Calculations on initially bare Ag(100), after adsorbing 9.0 Cl per nm² (1.33 nm² cell) with r²SCAN+rVV10 (remark: a rebuilt layer, which a real surface needn't reach; from a provisional projection) yield a bond-averaged Cl-Ag ICOHP for added Cl atoms with Ag coordination number 3 of -1.15 eV and a ⟨ICOBI⟩(Cl–Ag), added Cl, CN_Ag = 3 of 0.19.